Simulation summary

| formula | symmetry | method | E_form [eV/atom] |
|---|---|---|---|
| YNi2Ga2 | I4/mmm, No. 139 | DFT (r2SCAN) | -0.58 |